Simulation summary

Task: estimate the HSE06 hybrid DFT result for rhombohedral Cd<sub>3</sub>ZnS<sub>3</sub>Te (R3m).
Answer: lattice parameter along the a axis 8.367 Å, lattice constant c 10.38 Å, mass per unit volume 4.960 g/cm³ and mean NN distance 2.483 Å